DFT results

LDA run on monoclinic Ga2Al4N3As3 (Cm), under uniaxial strain of +0.8% in the [100] direction finished: volume = 15.7 Å³/atom
MS1 run on Mg3BeN2O (P4/mmm) finished: volume = 10.2 Å³/atom
PBEsol run on tetragonal magnesium zinc oxide (MgZnO2) (P-4m2), (001) biaxial strain, ε = +1% finished: volume = 11.9 Å³/atom
PBEsol run on rhombohedral GaAl3BP5 (R3m), (0001) biaxial strain, ε = +2% finished: volume = 19.2 Å³/atom
Stillinger-Weber (force field) run on Zn7Se6Te (Imm2) finished: volume = 23.6 Å³/atom
HSE06 run on CrNi4 (I4/m) finished: volume = 10.4 Å³/atom
PET-MAD-S 1.6 (machine-learned potential) run on tetragonal NbPd2Pt intermetallic (I4/mmm) finished: volume = 15.5 Å³/atom
HSEsol run on cubic nickel aluminum germanide (NiAlGe) (F-43m), under uniaxial strain of +1.6% in the [110] direction finished: volume = 14.3 Å³/atom
LDA run on monoclinic Cs2H2S (C2/c) finished: volume = 24.1 Å³/atom
PBEsol run on cubic potassium lead zinc fluoride (K2PbZnF6) (Fm-3m) finished: volume = 17.0 Å³/atom
HSE06 run on MgCdSeTe (R3m) finished: volume = 30.8 Å³/atom
SevenNet-0 (machine-learned potential) run on cubic HfPdAgAl intermetallic (F-43m), P = 20 GPa finished: volume = 15.6 Å³/atom